{"formula": "tungsten disilicide (110) [I4/mmm]/Si3Ge(110) [P-4m2] [diamond structure (100)]", "xc": "r²SCAN+rVV10", "d_min (film–substrate) [Å]": 2.42, "interface dipole [eV]": -0.270}
{"formula": "copper(111) [Fm-3m]/lithium orthotantalate (001) [C2/c]", "xc": "r²SCAN+rVV10", "d_min (film–substrate) [Å]": 2.11, "interface dipole [eV]": 1.20}
{"formula": "Fm-3m Co2FeAl(110) on F-43m BAs(110), fit 2", "xc": "r²SCAN+rVV10", "d_min (film–substrate) [Å]": 2.05, "interface dipole [eV]": -0.315}
{"formula": "niobium nitride (100) [Fm-3m]/Nb3Te4(10-10) [P63/m]", "xc": "r²SCAN+rVV10", "d_min (film–substrate) [Å]": 2.09}
{"formula": "titanium disilicide (010) [Cmcm]/titanium cobalt antimonide (110) [F-43m]", "xc": "r²SCAN+rVV10", "d_min (film–substrate) [Å]": 2.46, "interface dipole [eV]": 0.304}
{"formula": "tantalum nitride (100) [Fm-3m]/xenon(100) [Fm-3m]", "xc": "r²SCAN+rVV10", "d_min (film–substrate) [Å]": 3.49, "interface dipole [eV]": 0.688}
{"formula": "MgAg(110) [Pm-3m]/gallium nitride (11-20) [P63mc]", "xc": "r²SCAN+rVV10", "d_min (film–substrate) [Å]": 2.00, "interface dipole [eV]": -0.885}
{"formula": "molybdenum monoboride (001) [I41/amd]/tin(IV) fluoride (001) [I4/mmm], fit 2", "xc": "r²SCAN+rVV10", "d_min (film–substrate) [Å]": 2.18, "interface dipole [eV]": -2.29}